Simulation summary

1. TiZr2S2Se4 (space group C2/m), +2.25% biaxial strain in the (010) plane: TM theoretical Eg (direct) 0.262 eV
2. LaYMo2N6 (space group Amm2), -0.75% biaxial strain in the (010) plane: r²SCAN lowest zone-center optical phonon frequency (negative if imaginary) 87.03 cm⁻¹